Computed values

Q: What does r2SCAN give for the (100) tetragonal EuRhGe3 surface in I4mm, no. 107 (terminated by EuRhGe3 over EuRhGe3)?
A: The outer atoms move out from slab middle (Rh) is -0.09 Å and the outer atoms move out from slab middle (Eu) is -0.15 Å.

Q: What does r2SCAN with HSE06 band edges give for a Tb dopant on a Zn site in hexagonal RbZnBe3F9 in P-6c2, no. 188 (in the growth that favours it most)?
A: The formation energy with Fermi level in mid gap is 0.26 eV.

Q: What does HSE06 give for the (10-1) surface of CuGeF6 in P-1 (ending in F over 2 F, from the bulk band edges)?
A: The ionization energy is 10.24 eV.

Q: What does PBE0 give for the complex formed by a Sn dopant on a Ga site and interstitial F in monoclinic InGaZnO4 in P2/m, no. 10 (an ordered alloy) (remark: F_i can rearrange into a lower defect)?
A: The binding energy (positive if they attract) (Sn_Ga(+1) + F_i(0) → Sn_Ga–F_i(+1)) is 0.58 eV and the binding energy (positive if they attract) (Sn_Ga(+1) + F_i(-1) → Sn_Ga–F_i(0)) is 0.88 eV.

Task: estimate the HSE06 result for the complex formed by a B dopant on a Si site and a Ge monovacancy in zinc-blende Si0.5Ge0.5 (an ordered alloy) (remark: B_Si–v_Ge(0) can rearrange into a lower defect; B_Si(-1) can rearrange into a lower defect; v_Ge(0) can rearrange into a lower defect).
Answer: binding energy (positive if they attract) (Fermi level at the valence band's top) 0.61 eV and binding energy (positive if they attract) (between neutral defects) 0.61 eV

Q: What does r2SCAN+rVV10 with HSE06 band edges give for a N monovacancy in triclinic C17H16N2 in P-1, no. 2 (site 2i at 0.17 0.87 0.19)?
A: The zero phonon line (hole capture at charge -1) is 3.06 eV, the relaxation energy (hole capture at charge -1) is 0.20 eV, the mean phonon energy (hole capture at charge -1) is 123 meV, the classical barrier to nonradiative capture (hole capture at charge -1) is 10.06 eV, the emission peak if radiative (hole capture at charge -1) is 2.86 eV and the emission width at 300 K (hole capture at charge -1) is 0.38 eV.

Q: What does r2SCAN+rVV10 give for the (103) tetragonal La7GaBi2N2 surface in I4/mmm, no. 139 (terminated by Bi over La, La, Ga and N)?
A: The work function is 3.24 eV.

Q: What does r2SCAN give for NbH in Cccm?
A: The calculated band gap is 0.00 eV.